Relaxed structures from a DFT study of the reaction O-H* + Al(OMe)3 → O-Al(OMe)2* + MeOH (first ligand exchange) on α-cristobalite SiO2(101) with 4.9 single silanols per nm²

They can include metastable forms, forms that only their symmetry keeps from distorting, and reference structures, such as a clean host or a free molecule. Many lattices were held, and may come from another functional. Learned potentials proposed many of the starting structures, and made any amorphous part.

A slab (1 Al, 2 C, 21 H, 66 O and 32 Si atoms), relaxed in r2SCAN+rVV10 with the first 40 atoms held:
122
Lattice="12.8567 0 0 -2.0524 12.6918 0 0 0 25" pbc="T T F"
H 7.08 2.814 6
H 3.353 5.987 6
H -0.375 9.16 6
H 8.755 12.333 6
H 1.73 0.184 6.474
H 10.859 3.357 6.474
H 7.132 6.53 6.474
H 3.405 9.703 6.474
O 5.86 1.102 7.332
O 2.133 4.275 7.332
O 11.262 7.448 7.332
O 7.535 10.621 7.332
Si 6.589 2.542 7.355
Si 2.862 5.715 7.355
Si -0.866 8.888 7.355
Si 8.264 12.061 7.355
Si 2.254 0.295 7.843
O 9.267 0.518 7.774
Si 11.383 3.467 7.843
O 5.539 3.691 7.774
Si 7.656 6.64 7.843
O 1.812 6.864 7.774
Si 3.929 9.813 7.843
O 10.941 10.037 7.774
O 0 2.816 7.898
O 9.129 5.989 7.898
O 5.402 9.162 7.898
O 1.675 12.335 7.898
Si 5.232 0.017 8.345
O 2.383 1.84 8.29
Si 1.505 3.19 8.345
O 11.512 5.013 8.29
Si 10.634 6.363 8.345
O 7.785 8.186 8.29
Si 6.907 9.536 8.345
O 4.058 11.358 8.29
O 7.806 2.577 8.414
O 4.078 5.75 8.414
O 0.351 8.923 8.414
O 9.481 12.096 8.414
Si 9.107 1.72 8.854
O 10.408 2.676 8.867
Si 5.378 4.893 8.855
O 6.681 5.849 8.864
Si 1.65 8.063 8.852
O 2.953 9.021 8.865
Si 10.782 11.237 8.856
O -0.775 12.195 8.865
O 5.222 0.679 9.816
O 1.522 3.839 9.819
O 10.655 7.008 9.822
O 6.923 10.184 9.824
O 1.458 7.457 10.336
O 8.929 1.15 10.362
O 5.192 4.329 10.358
O 10.593 10.655 10.351
O 0.062 2.188 11.242
O 9.18 5.356 11.234
O 5.451 8.523 11.228
O 1.698 11.73 11.235
Si 4.521 0.458 11.252
Si 0.845 3.608 11.26
Si 9.973 6.771 11.259
Si 6.254 9.926 11.262
O 3.541 1.679 11.616
O -0.181 4.819 11.571
O 8.954 7.983 11.582
O 5.23 11.137 11.607
Si 9.408 1.379 11.896
Si 5.649 4.548 11.898
Si 1.92 7.706 11.87
Si 11.071 10.872 11.889
O 3.391 7.095 12.14
O -0.321 10.259 12.149
O 10.87 0.778 12.182
O 7.122 3.94 12.16
O 2.049 9.278 12.181
O -1.677 12.443 12.243
O 5.732 0.481 12.345
O 9.492 2.941 12.276
O 5.776 6.118 12.27
Si 12.432 1.142 12.391
O 1.995 3.655 12.391
Si 8.667 4.326 12.384
O 11.123 6.792 12.396
Si 4.932 7.488 12.376
O 7.405 9.96 12.397
Si 1.231 10.663 12.386
Si -0.403 5.93 12.733
Si 8.735 9.096 12.742
Si 4.997 12.325 12.661
O 8.339 0.574 12.834
Si 3.308 2.789 12.793
O 4.596 3.777 12.847
O 0.861 6.936 12.824
O 10 10.097 12.831
O -0.156 1.815 13.848
O 8.911 5.02 13.84
O 5.159 8.204 13.826
O 1.574 11.284 13.808
O -0.751 5.196 14.146
O 4.559 11.609 14.122
H 0.763 1.781 14.165
O 2.946 2.118 14.206
H 9.823 4.981 14.167
H 6.058 8.144 14.181
O 8.383 8.364 14.154
H -0.34 4.34 14.319
H 8.748 7.483 14.304
H 4.98 10.773 14.385
H 3.604 1.521 14.679
Al 2.805 11.641 14.953
O 4.684 0.604 15.409
H 1.674 9.044 15.707
H 5.94 2.206 15.771
H 3.286 8.376 16.024
O 3.189 10.435 16.084
C 5.512 1.343 16.293
C 2.59 9.176 16.299
H 6.332 0.731 16.685
H 4.923 1.706 17.142
H 2.33 9.059 17.357

A slab (1 Al, 2 C, 21 H, 66 O and 32 Si atoms), relaxed in r2SCAN+rVV10 with the first 40 atoms held:
122
Lattice="12.8567 0 0 -2.0524 12.6918 0 0 0 25" pbc="T T F"
H 7.08 2.814 6
H 3.353 5.987 6
H -0.375 9.16 6
H 8.755 12.333 6
H 1.73 0.184 6.474
H 10.859 3.357 6.474
H 7.132 6.53 6.474
H 3.405 9.703 6.474
O 5.86 1.102 7.332
O 2.133 4.275 7.332
O 11.262 7.448 7.332
O 7.535 10.621 7.332
Si 6.589 2.542 7.355
Si 2.862 5.715 7.355
Si -0.866 8.888 7.355
Si 8.264 12.061 7.355
Si 2.254 0.295 7.843
O 9.267 0.518 7.774
Si 11.383 3.467 7.843
O 5.539 3.691 7.774
Si 7.656 6.64 7.843
O 1.812 6.864 7.774
Si 3.929 9.813 7.843
O 10.941 10.037 7.774
O 0 2.816 7.898
O 9.129 5.989 7.898
O 5.402 9.162 7.898
O 1.675 12.335 7.898
Si 5.232 0.017 8.345
O 2.383 1.84 8.29
Si 1.505 3.19 8.345
O 11.512 5.013 8.29
Si 10.634 6.363 8.345
O 7.785 8.186 8.29
Si 6.907 9.536 8.345
O 4.058 11.358 8.29
O 7.806 2.577 8.414
O 4.078 5.75 8.414
O 0.351 8.923 8.414
O 9.481 12.096 8.414
Si 9.106 1.719 8.857
O 10.408 2.676 8.863
Si 5.379 4.896 8.855
O 6.682 5.85 8.866
Si 1.651 8.065 8.85
O 2.955 9.018 8.867
Si 10.776 11.237 8.855
O -0.775 12.189 8.865
O 5.245 0.625 9.841
O 1.521 3.831 9.826
O 10.658 7.012 9.82
O 6.959 10.171 9.817
O 1.467 7.466 10.343
O 10.537 10.67 10.348
O 8.915 1.163 10.359
O 5.185 4.38 10.378
O 0.055 2.176 11.244
O 9.156 5.37 11.217
Si 9.953 6.781 11.245
O 5.374 8.615 11.232
Si 6.228 10.008 11.233
Si 4.571 0.432 11.296
Si 0.838 3.594 11.265
O 1.618 11.777 11.3
O 5.256 11.261 11.466
O 3.631 1.718 11.584
O -0.179 4.812 11.584
O 8.935 7.995 11.552
Si 9.353 1.39 11.905
Si 5.629 4.61 11.92
Si 1.871 7.745 11.884
Si 11.004 10.87 11.888
O -0.391 10.239 12.1
O 10.829 0.796 12.17
O 7.095 4.014 12.2
O 3.35 7.161 12.219
O 1.992 9.315 12.194
O 9.46 2.963 12.268
O 5.74 6.194 12.298
Si 4.892 7.555 12.343
O -1.728 12.436 12.272
O 5.712 0.393 12.44
Si 12.384 1.143 12.39
O 1.99 3.628 12.401
Si 8.658 4.354 12.387
O 11.099 6.787 12.389
O 7.356 9.959 12.389
Si 1.137 10.68 12.402
Si -0.43 5.928 12.733
Si 8.678 9.089 12.724
O 8.292 0.621 12.842
Si 3.336 2.796 12.753
O 0.822 6.952 12.827
O 9.943 10.088 12.838
Si 5.017 12.244 12.753
O 4.559 3.856 12.866
O -0.217 1.838 13.844
O 8.922 5.07 13.829
O 5.198 8.302 13.829
O 1.362 11.271 13.883
O 8.289 8.308 14.103
O 4.896 11.349 14.056
H 0.688 1.776 14.182
O 3.001 2.045 14.157
H 9.829 5.015 14.165
O -0.766 5.199 14.15
H 8.671 7.432 14.247
H 6.101 8.144 14.187
H 3.433 1.201 14.337
H -0.408 4.314 14.293
H 1.972 10.714 14.451
Al 4.678 9.863 14.887
O 2.987 9.632 15.128
H 2.659 7.57 15.154
H 1.245 8.591 15.464
C 2.32 8.492 15.643
O 5.818 9.504 16.091
H 7.003 11.223 16.095
H 7.796 9.72 16.608
C 6.856 10.282 16.642
H 2.486 8.395 16.721
H 6.639 10.525 17.689

A slab (1 Al, 2 C, 21 H, 66 O and 32 Si atoms), relaxed in r2SCAN+rVV10 with the first 40 atoms held:
122
Lattice="12.8567 0 0 -2.0524 12.6918 0 0 0 25" pbc="T T F"
H 7.08 2.814 6
H 3.353 5.987 6
H -0.375 9.16 6
H 8.755 12.333 6
H 1.73 0.184 6.474
H 10.859 3.357 6.474
H 7.132 6.53 6.474
H 3.405 9.703 6.474
O 5.86 1.102 7.332
O 2.133 4.275 7.332
O 11.262 7.448 7.332
O 7.535 10.621 7.332
Si 6.589 2.542 7.355
Si 2.862 5.715 7.355
Si -0.866 8.888 7.355
Si 8.264 12.061 7.355
Si 2.254 0.294 7.843
O 9.266 0.518 7.774
Si 11.383 3.467 7.843
O 5.539 3.691 7.774
Si 7.656 6.64 7.843
O 1.812 6.864 7.774
Si 3.929 9.813 7.843
O 10.942 10.037 7.774
O 0 2.816 7.898
O 9.129 5.989 7.898
O 5.402 9.162 7.898
O 1.675 12.335 7.898
Si 5.232 0.017 8.345
O 2.383 1.84 8.29
Si 1.505 3.19 8.345
O 11.512 5.013 8.29
Si 10.634 6.363 8.345
O 7.785 8.186 8.29
Si 6.907 9.536 8.345
O 4.058 11.358 8.29
O 7.806 2.577 8.414
O 4.078 5.75 8.414
O 0.351 8.923 8.414
O 9.48 12.096 8.414
Si 9.108 1.72 8.853
O 10.408 2.676 8.867
Si 5.378 4.893 8.855
O 6.68 5.85 8.865
Si 1.651 8.063 8.851
O 2.953 9.021 8.866
Si 10.782 11.237 8.855
O -0.775 12.197 8.865
O 5.221 0.68 9.816
O 1.521 3.843 9.817
O 10.652 7.009 9.823
O 6.921 10.185 9.824
O 1.46 7.459 10.336
O 10.602 10.651 10.35
O 8.933 1.143 10.359
O 5.196 4.324 10.357
O 9.165 5.381 11.247
O 5.445 8.54 11.242
Si 4.52 0.472 11.253
O 0.048 2.213 11.251
Si 0.841 3.628 11.26
Si 9.968 6.789 11.262
Si 6.252 9.94 11.265
O 1.693 11.747 11.251
O 3.543 1.698 11.61
O -0.176 4.847 11.568
O 8.962 8.013 11.581
O 5.233 11.158 11.606
Si 9.414 1.387 11.89
Si 5.651 4.553 11.897
Si 1.924 7.717 11.867
Si 11.079 10.885 11.885
O 3.39 7.1 12.144
O 10.873 0.783 12.189
O 9.5 2.954 12.248
O 7.121 3.941 12.167
O 2.057 9.291 12.168
O -0.318 10.27 12.164
O -1.666 12.46 12.215
O 5.731 0.497 12.345
O 5.78 6.125 12.252
Si 12.435 1.151 12.392
O 1.992 3.671 12.391
Si 8.667 4.332 12.386
O 11.119 6.808 12.4
Si 4.932 7.491 12.38
O 7.403 9.979 12.4
Si 1.236 10.67 12.396
Si -0.403 5.953 12.733
Si 8.738 9.123 12.742
Si 5 12.346 12.658
O 8.34 0.596 12.835
Si 3.306 2.805 12.789
O 4.593 3.793 12.849
O 0.86 6.96 12.827
O 10.001 10.127 12.832
O 5.158 8.183 13.84
O 1.588 11.273 13.824
O -0.146 1.8 13.857
O 8.918 4.995 13.853
O -0.749 5.22 14.147
O 4.565 11.641 14.126
H 0.778 1.777 14.16
O 2.941 2.129 14.2
H 9.834 4.962 14.169
H 6.06 8.13 14.19
O 8.386 8.399 14.157
H -0.296 4.394 14.349
H 8.809 7.554 14.35
H 5.013 10.833 14.425
H 3.603 1.529 14.667
Al 2.819 11.661 14.958
O 4.681 0.629 15.395
H 6.544 1.461 15.825
H 1.711 9.083 15.891
O 3.237 10.492 16.114
C 5.533 1.384 16.244
H 3.323 8.438 16.246
H 5.13 2.395 16.347
C 2.635 9.265 16.456
H 5.6 0.931 17.239
H 2.391 9.247 17.524

A slab (1 Al, 2 C, 21 H, 66 O and 32 Si atoms), relaxed in r2SCAN+rVV10 with the first 40 atoms held:
122
Lattice="12.8567 0 0 -2.0524 12.6918 0 0 0 25" pbc="T T F"
H 7.08 2.814 6
H 3.353 5.987 6
H -0.375 9.16 6
H 8.755 12.333 6
H 1.73 0.184 6.474
H 10.859 3.357 6.474
H 7.132 6.53 6.474
H 3.405 9.703 6.474
O 5.86 1.102 7.332
O 2.133 4.275 7.332
O 11.262 7.448 7.332
O 7.535 10.621 7.332
Si 6.589 2.542 7.355
Si 2.862 5.715 7.355
Si -0.866 8.888 7.355
Si 8.264 12.061 7.355
Si 2.254 0.294 7.843
O 9.266 0.518 7.774
Si 11.383 3.467 7.843
O 5.539 3.691 7.774
Si 7.656 6.64 7.843
O 1.812 6.864 7.774
Si 3.929 9.813 7.843
O 10.942 10.037 7.774
O 0 2.816 7.898
O 9.129 5.989 7.898
O 5.402 9.162 7.898
O 1.675 12.335 7.898
Si 5.232 0.017 8.345
O 2.383 1.84 8.29
Si 1.505 3.19 8.345
O 11.512 5.013 8.29
Si 10.634 6.363 8.345
O 7.785 8.186 8.29
Si 6.907 9.536 8.345
O 4.058 11.358 8.29
O 7.806 2.577 8.414
O 4.078 5.75 8.414
O 0.351 8.923 8.414
O 9.48 12.096 8.414
Si 1.651 8.064 8.846
Si 10.781 11.242 8.85
Si 9.105 1.718 8.856
O 10.41 2.673 8.865
Si 5.378 4.892 8.854
O 6.681 5.846 8.866
O 2.95 9.025 8.87
O -0.77 12.193 8.867
O 5.264 0.687 9.805
O 1.551 3.819 9.833
O 10.639 7.001 9.829
O 6.907 10.153 9.832
O 5.169 4.32 10.349
O 1.44 7.48 10.339
O 8.915 1.139 10.351
O 10.607 10.687 10.359
O 0.07 2.168 11.225
O 1.778 11.728 11.245
Si 4.619 0.467 11.252
Si 0.876 3.574 11.274
O 9.202 5.378 11.308
Si 9.992 6.791 11.295
Si 6.265 9.962 11.303
O 5.455 8.56 11.358
O 3.572 1.647 11.578
O -0.121 4.797 11.607
O 9.005 8.018 11.64
O 5.274 11.207 11.592
Si 9.398 1.368 11.883
Si 5.678 4.537 11.875
Si 1.957 7.658 11.859
Si 11.077 10.904 11.891
O 10.87 0.736 12.113
O 7.136 3.88 12.073
O 3.417 7.036 12.078
O -0.29 10.293 12.129
O 9.538 2.938 12.228
O 2.097 9.246 12.211
O 5.809 6.098 12.25
Si 1.267 10.606 12.271
O -1.635 12.466 12.288
O 5.775 0.502 12.364
Si 12.403 1.14 12.368
O 2.008 3.544 12.437
Si 8.664 4.291 12.392
O 11.186 6.792 12.389
Si 4.947 7.454 12.441
O 7.46 9.997 12.387
Si 3.375 2.744 12.761
O 4.626 3.758 12.839
Si -0.364 5.917 12.756
O 0.902 6.931 12.84
Si 8.771 9.142 12.797
Si 5.035 12.303 12.772
O 8.358 0.611 12.859
O 10.061 10.126 12.859
O -0.263 1.847 13.829
O 1.64 11.196 13.813
O 8.752 4.879 13.896
O 5.164 7.97 13.948
O 4.679 11.587 14.145
H 0.626 1.807 14.203
O 3.095 1.974 14.172
H -0.476 4.255 14.247
O -0.658 5.201 14.183
H 9.602 5.192 14.224
H 1.12 11.943 14.157
O 8.596 8.489 14.262
H 4.526 8.57 14.415
H 7.714 8.168 14.486
H 3.815 1.587 14.688
Al 3.217 11.134 14.922
H 1.544 8.452 15.133
O 3.364 9.461 15.296
C 2.375 8.597 15.835
O 2.508 12.365 15.898
H 2.823 7.62 16.033
H 6.182 0.623 16.81
H 1.972 8.988 16.776
C 5.132 0.361 16.996
H 4.576 1.286 17.178
H 3.032 12.45 17.91
